Simulation summary

When ordered PbMgS₁.₅Se₀.₅ (R-3m, no. 166) is calculated with HSE06, the electron band mass is 0.36 mₑ.